EuCoO3 (Pnma), (001) surface, 10.5 Å film; HSE06 hybrid DFT; maximum local spin moment 5.998 Bohr magnetons
Mg4NiO5 (magnesium nickel oxide) (C2/m); mBJ; maximum local spin moment 1.772 Bohr magnetons
Lu2Si2O7 (C2/m), substitutional Ta on the Lu site (Ta_Lu), substitution level 1/6; HSE06 hybrid DFT (remark: doubtful: two programs disagree under PBEsol); maximum local spin moment 1.060 Bohr magnetons
VSi2O6 (C2/c); HSE12s; maximum local spin moment 0.841 Bohr magnetons
CoTeO3 (Pnma); N12 (remark: not the ground state); maximum local spin moment 2.488 Bohr magnetons
SrMnZrN3, (110) film, about 9 Å thick (on the ordered crystal's own axes), with Pb for the outermost Sr; r2SCAN meta-GGA; maximum local spin moment 3.605 Bohr magnetons
GeSi5 (R3), neutral Ge vacancy (site 2 of 2), 48-atom cell; DFT-LDA; maximum local spin moment 0.000 Bohr magnetons
RuTlTeO6 (P312), (11-20) surface, 7.9 Å film; HSE06 hybrid DFT; maximum local spin moment 1.641 Bohr magnetons
Mg3MnN3 (magnesium manganese nitride) (P3); r2SCAN meta-GGA; maximum local spin moment 1.858 Bohr magnetons
(1 1 0)-oriented DyAsO4 surface (I41/amd), film thickness 5.0 Å; HSE06 hybrid DFT; maximum local spin moment 4.911 Bohr magnetons
Sr4HgPb2 (R-3m), Lu substituting for Sr (7-fold site), 1 in 16; PBE0; maximum local spin moment 0.152 Bohr magnetons
Co2As2O7 (P1); DFT (PBEsol) (remark: not the ground state); maximum local spin moment 2.529 Bohr magnetons
Ba2Lu2O5 (barium lutetium oxide) (Ima2), neutral Li in an interstitial position (Li_i), supercell of 36 atoms; r2SCAN meta-GGA; maximum local spin moment 0.024 Bohr magnetons
CaPuO4 (calcium plutonium oxide) (R-3m); OFR2; maximum local spin moment 2.372 Bohr magnetons
Ag2MnF6 (silver manganese fluoride) (C2/m); r2SCAN meta-GGA; maximum local spin moment 2.652 Bohr magnetons
RbC2N2I3 (Pmmn), neutral N-site vacancy (V_N), supercell of 32 atoms; PBE0 (remark: doubtful: differences from other cells or methods may come from unequal k-meshes, smearings or other settings); maximum local spin moment 0.621 Bohr magnetons
(1 1 0)-oriented Tl2RuCl2Br4 surface (C2/m), film thickness 22.6 Å; r2SCAN meta-GGA; maximum local spin moment 1.417 Bohr magnetons
Sr2UCoO6 (strontium uranium cobalt oxide) (Fm-3m); HSE06 hybrid DFT; maximum local spin moment 2.631 Bohr magnetons
CoPt2Ni2 intermetallic (R3m); HSE06 hybrid DFT (remark: doubtful: the cells may be in different spin or electronic states, so their differences needn't come from the stated change); maximum local spin moment 2.211 Bohr magnetons
CuPN2 (I-42d), Mo substituting for P, 25% Mo; PBEsol+U (remark: doubtful: differences from other cells or methods may come from unequal k-meshes, smearings or other settings); maximum local spin moment 0.384 Bohr magnetons
MnPd14Ag intermetallic (P4/mmm), neutral B in an interstitial position (B_i), supercell of 32 atoms; HISS; maximum local spin moment 4.502 Bohr magnetons
(1 1 0)-oriented CsCl-type UAs surface, film thickness 7.3 Å; HSEsol (remark: doubtful: the result may have an error that comes from the set-up or the analysis); maximum local spin moment 2.558 Bohr magnetons
CsInVCl6 (P312), (11-20) surface, 9.8 Å film; HSE06 hybrid DFT (remark: not the ground state; doubtful: the result may owe much to the strain of another method's geometry); maximum local spin moment 2.532 Bohr magnetons
Sr2CaWN4 (strontium calcium tungsten nitride) (Pmn21), neutral antisite Ca on the W sublattice (Ca_W), supercell of 32 atoms; r2SCAN meta-GGA (remark: doubtful: two programs disagree under PBEsol); maximum local spin moment 0.864 Bohr magnetons
Ba2SrMnSO5 (I4mm); r2SCAN meta-GGA; maximum local spin moment 2.130 Bohr magnetons
H8CdCuO4Cl4 (P-1); HLE16; maximum local spin moment 0.466 Bohr magnetons
AgCrTiS4 (I212121); PBEsol+U; maximum local spin moment 3.247 Bohr magnetons
Cs2NpBr6 (cesium neptunium bromide) (Fm-3m); DFT (PBEsol); maximum local spin moment 3.016 Bohr magnetons
pseudo-hollandite TlCr5S8; r2SCAN meta-GGA (remark: not the ground state); maximum local spin moment 2.907 Bohr magnetons
BaSrCrO4 (barium strontium chromium oxide) (P21/m), (0 1 0) surface plane, film thickness 14.4 Å; DFT (PBEsol); maximum local spin moment 1.471 Bohr magnetons
(11-20)-oriented hexagonal perovskite CsVCl3 surface, film thickness 10.8 Å; HISS (remark: not the ground state); maximum local spin moment 2.666 Bohr magnetons
BaRh2F12 (barium rhodium fluoride) (P-1), 2D form, 1L nanosheet; DFT-LDA; maximum local spin moment 1.070 Bohr magnetons